{"compound": "gas-phase formation of RuClF4 and BCl2F from RuF5 and BCl3 via ligand exchange", "method": "ωB97X-D3(BJ)", "length of the newly formed Ru–Cl bond in the first product [Å]": 2.14, "Ru–Cl Mayer bond order in the first product (new bond)": 1.23, "net atomic charge of Ru in the first product by Hirshfeld partitioning [e]": 0.91, "length of the newly formed B–F bond in the second product [Å]": 1.32, "Mayer bond order (MBO) of the newly formed B–F bond in the second product": 1.27, "B Hirshfeld charge (product 2) [e]": 0.25}
{"compound": "InGaZnO4 (amorphous, quench rate = 270 K/ps)", "system": "O atom (of a hydroxyl; neighbours In at 2.15 Å (which has 5 O), In at 2.19 Å (6 O); H at 0.972 Å; 0.97 Å from the defect) at interstitial H (charge +1; as a hydroxyl; nearest metals Zn at 2.6 Å, In at 2.6 Å, In at 2.7 Å, Ga at 3.4 Å and Ga at 3.4 Å), broadened by 1 eV, energy scale aligned to the experimental peak of ZnO", "method": "LAK with a full core hole on r2SCAN geometries", "remark": "such values missed their lab check; a learned potential made the glass", "oxygen K-edge XAS onset (0.25 Mb cross-section threshold) [eV]": 533.44, "centroid energy of the O K-edge absorption spectrum between 528 and 548 eV [eV]": 538.88, "location of the 1st of 3 maxima in the O K-edge absorption cross-section [eV]": 535.3, "hν at the 2nd of 3 O K-edge absorption maxima [eV]": 537.8, "O K-edge absorption peak energy (3rd of 3 peaks) [eV]": 540.8}
{"compound": "otherwise clean GaN(10-10) surface", "system": "reaction N2H4(g) + Cl* → N2H3* + HCl(g) (exchange with a surface group; the molecule's H atom bonds to the surface group's Cl atom, and the rest of the molecule stays on the surface) at a surface Ga atom, N-H at a neighbouring site, 1.32 nm² periodic surface cell", "method": "ωB97M-V//r2SCAN+rVV10", "remark": "not checked against measurements; a lower path may exist; the products lie above the transition state; the saddle covers only part of the step; the saddle may be that of another motion", "activation energy from the adsorbed state [eV]": 1.72, "apparent activation energy (TS relative to the separated reactants) [eV]": -0.59, "overall energy barrier including desorption (largest rise from any state to a later one) [eV]": 2.77}
{"compound": "rock salt GaN with Mg on 12.5% of the cation sites and Ge on 12.5% of the cation sites", "system": "stress-free, one quasi-random Ga36Mg6Ge6N48 cell", "method": "r2SCAN", "remark": "the same calculation in HSE06 missed its lab check", "calculated band-gap energy (counting any defect levels) [eV]": 1.31}